Simulation summary

MS1 gives Ba₂ZnAsP in Ima2, No. 46 an E_form of -1.01 eV/atom. optPBE-vdW gives δ-Pd₂Al₃ an E_form of -0.76 eV/atom.